DFT results

An O atom (bonded to 3 Ga at 1.86 to 1.88 Å) in amorphous InGaZnO4 of low density (5.24 g/cm³) (defect-free, quenched sample 7) was studied in r2SCAN (remark: such values missed their lab check; a learned potential made the glass), where its ¹⁷O QCC (C_Q) equals 6.33 MHz and its quadrupolar asymmetry parameter ηQ equals 0.14.